When InLiPtZr [F-43m, #216] is calculated with r2SCAN meta-GGA, the net spin moment is 0.00 μB/atom. We ran r2SCAN+rVV10 on ordered W0.75Mo0.25Te2 [P63/mmc, #194] and found that its volume per atom is 25.7 Å^3/atom. When B2Pd3 [R-3c, #167] (spin-orbit: if heavy) is calculated with r2SCAN meta-GGA, the r2SCAN logarithmically averaged phonon energy ħω_log, with the spin-orbit coupling correction if any is 16.6 meV and the r2SCAN λ⟨ω²⟩ with spin-orbit correction where applied is 260 meV². We ran r2SCAN meta-GGA on As2Ca2GeLa3N [Cmcm, #63] and found that its enthalpy of formation is -1.39 eV atom⁻¹.